Simulation summary

Task: estimate the r2SCAN+rVV10 result for O3 adsorbed on hydroxylated monoclinic HfO2(-111), with 2.3 terminal OH and 2.3 bridging OH per nm² (coverage 0.76 per nm², intact).
Answer: length of the shortest adsorbate-to-surface O-Hf bond 2.32 angstrom and maximum change in O–O bond length upon adsorption 0.057 angstrom